crystal; symmetry; method; result
triclinic Ca₂Ge(PO₄)₂·2H₂O; P1̄; DFT (r2SCAN); "Ge 4s electron count per atom (filled states) 1.9; VBM-referenced center of mass of the occupied Ge 4s partial DOS -4.91 eV; Ge 4p electron count per atom (filled states) 1.0; VBM-referenced center of mass of the occupied Ge 4p partial DOS -5.13 eV; H 1s electron count per atom (filled states) 0.4; VBM-referenced center of mass of the occupied H 1s partial DOS -8.26 eV"
Na3As-type Li₃P; -; r²SCAN + spin-orbit coupling; "SOC-induced valence-band spin splitting 0.00 meV; linear-in-k valence-band spin-splitting parameter 0.00 eV Å; conduction-band spin splitting 0.00 meV; linear spin-splitting coefficient of the conduction band 0.00 eV Å"
SrCaPt2Zn; Imm2; DFT (r2SCAN); "partial DOS of Sr 4d states at EF per eV and Sr atom 0.47; partial DOS of Ca 3d states at EF per eV and Ca atom 0.30; partial DOS of Pt 5d states at EF per eV and Pt atom 0.16; partial DOS of Zn 3d states at EF per eV and Zn atom 0.010"
Sc3Al4; Immm; DFT (r2SCAN); "position of the reflectivity dip 400 nm; R_min at the reflectivity dip 43 %"
cubic Ga₁₂FeY₄; Im3̄m; DFT (r2SCAN); "partial DOS of Y 4d states at EF per eV and Y atom 0.25; partial DOS of Fe 3d states at EF per eV and Fe atom 0.81; partial DOS of Ga 4s states at EF per eV and Ga atom 0.053; partial DOS of Ga 4p states at EF per eV and Ga atom 0.15"
rhombohedral NbHTeS; R3m; r²SCAN+rVV10 shifted to the HSE06 gap; "real part of the refractive index at 589 nm with the electric field perpendicular to c 4.25; refractive index at 589 nm for light polarized along c 3.64"
HfAu6Zn5; P2/m; DFT (r2SCAN); "Im ε_inter at ħω = 3 eV 10; Im ε_inter at ħω = 5 eV 4.9"
C16H17BrO4; P21; r²SCAN + spin-orbit coupling; "SOC-induced valence-band spin splitting 3 meV; conduction-band spin splitting 0.00 meV"
Fe5Al; C2/m; DFT (r2SCAN); "Fe–Fe nearest-neighbor distance 2.44 angstrom; first-neighbor distance r(Fe–Al) 2.53 angstrom"
Ca2YRh; Amm2; r²SCAN+rVV10; "⟨q_Bader⟩(Ca) 0.98 e; ⟨q_Bader⟩(Y) 0.45 e; ⟨q_Bader⟩(Rh) -2.41 e"
triclinic TiPuF₆; P1̄; r²SCAN+U; "absolute value of the spin moment μS at the Pu site (SOC included) 4.24 μB; absolute value of the spin moment μS at the Ti site (SOC included) 0.72 μB; net spin magnetic moment including spin–orbit interaction 5.86 μB per formula unit"
rhombohedral TlNa₂KF₆; R3; DFT (r2SCAN); ΔHf -2.62 eV atom⁻¹
monoclinic NiMgI₄; P2/m; r²SCAN+U+rVV10; "in-plane electron mass 3.3 m₀; electron effective mass for density of states calculations 11 m₀; CB effective density of states at 300 K 9.5e+20 cm⁻³; energy offset of the next same-spin conduction band 0.01 eV; mh* 0.91 m₀; hole mass mh along the layers 0.66 m₀"
Fe2Ru4GaAl; P4/mmm; DFT (r2SCAN); max. atomic-sphere spin moment ms 3.15 μB
CrSnF5; Immm; r²SCAN+U; "Neel temperature 9.0 K; mean-field transition temperature TMF 63 K; Weiss temperature θW -64 K; magnon bandwidth 11 meV; largest spin-wave velocity 6.4 km/s"
tetragonal Th₂N₂Po; I4/mmm; DFT (r2SCAN); electron effective mass 0.98 m₀